Computed values

Q: What does r2SCAN meta-GGA give for Cs2NpB2O7 in C2/c, #15?
A: The hull distance is 0.0 meV atom⁻¹, the cohesive energy Ec is 5.88 eV per atom, the calculated density is 5.08 g cm⁻³ and the ΔEf with SOC is -2.725 eV per atom.

Task: estimate the r2SCAN meta-GGA result for Hf3Ir2AuAl3 in P-62m, #189 (remark: metallic, and in good metals electrons carry most of the heat).
Answer: B/G ratio 2.02, longitudinal elastic wave velocity (vl) 4.77 km s⁻¹, shear wave velocity 2.61 km s⁻¹, average sound speed v_avg 2.91 km s⁻¹, Debye temperature 334 K and minimal lattice thermal conductivity (k_min) 0.83 W m⁻¹ K⁻¹

Q: What does r2SCAN meta-GGA give for K2NaIrF6 in I4/m, #87?
A: The me* is 2.30 m₀.

Q: What does r2SCAN+rVV10 give for V3O2Te4 in C2/m (remark: metallic, and in good metals electrons carry most of the heat)?
A: The B/G ratio is 2.08, the longitudinal elastic wave velocity (vl) is 2.96 km s⁻¹, the shear wave velocity is 1.60 km s⁻¹, the average sound speed v_avg is 1.79 km s⁻¹, the Debye temperature is 185 K and the minimal lattice thermal conductivity (k_min) is 0.42 W m⁻¹ K⁻¹.

Q: What does r2SCAN meta-GGA give for Pd7As in Fm-3m, #225?
A: The magnetization is 0.079 T and the Fermi-level spin polarization is -31 %.

Task: estimate the r2SCAN+rVV10 result for FrCuNpSe3 in Cmcm.
Answer: effective hole mass parallel to a 0.73 m₀, hole effective mass along c 1.9 m₀ and hole effective mass along the b axis 29 m₀

Q: What does r2SCAN meta-GGA give for LuCu6O8 in Fm-3m?
A: The B/G ratio is 3.29, the longitudinal elastic wave velocity (vl) is 5.94 km s⁻¹, the shear wave velocity is 2.76 km s⁻¹, the average sound speed v_avg is 3.11 km s⁻¹, the Debye temperature is 395 K and the minimal lattice thermal conductivity (k_min) is 1.2 W m⁻¹ K⁻¹.

Q: What does r2SCAN meta-GGA give for CeNiGa2 in Cmmm, #65?
A: The principal EFG component Vzz at the Ni site is -3.25 ×10²¹ V/m², the EFG asymmetry parameter η at the Ni site is 0.16, the absolute value of eQV_zz/h at the nickel nucleus is 12.7 MHz and the highest nuclear quadrupole resonance frequency of nickel is 6.39 MHz.

Q: What does r2SCAN+rVV10 give for C16H20O3S in Cc, #9?
A: The electron effective mass mn* (density of states) is 6.2 m₀, the 300 K effective density of conduction-band states NC is 3.9e+20 per cm³, the gap to the next-higher conduction band is 0.00 eV, the hole effective mass is 5.7 m₀, the hole DOS mass mdh is 10 m₀ and the effective density of states in the valence band at 300 K is 8.4e+20 per cm³.

Q: What does HSE06 hybrid DFT give for SrDyAgSe3 in P21/m, #11 (remark: 4f levels left out)?
A: The calculated direct gap Eg^dir is 1.74 eV.

Q: What does r2SCAN meta-GGA give for Cs2Te4O9 in I-42d, #122?
A: The electron effective mass mn* (density of states) is 1.0 m₀, the 300 K effective density of conduction-band states NC is 2.5e+19 per cm³, the gap to the next-higher conduction band is 0.45 eV, the hole effective mass is 4.2 m₀, the hole DOS mass mdh is 5.7 m₀ and the effective density of states in the valence band at 300 K is 3.4e+20 per cm³.

Q: What does r2SCAN with spin–orbit coupling give for NaCa2AcS4 in P2/m?
A: The electronic band gap at the r2SCAN+SOC level is 2.19 eV.